w-aluminum nitride, Ni substitutional on Al, charge -2, spin 1/2, about Cs symmetry, nucleus: N with 3 Al at 1.81 to 1.83 Å and 1 Ni at 2.07 Å, 2.07 Å from the atom with the most spin, mean of 2 alike / HSE06 hybrid DFT / isotropic hyperfine parameter A$_{iso}$ of ¹⁴N: 2.31 MHz / axial part b of the ¹⁴N hyperfine interaction (A∥ = a$_{iso}$ + 2b): 1.02 MHz / Voronoi spin population of the atom: 0.011 electrons / net s-electron spin within the atom's projector augmented-wave sphere: 0.001 electrons / atomic p spin population ρ$_{p}$ (PAW sphere): 0.007 electrons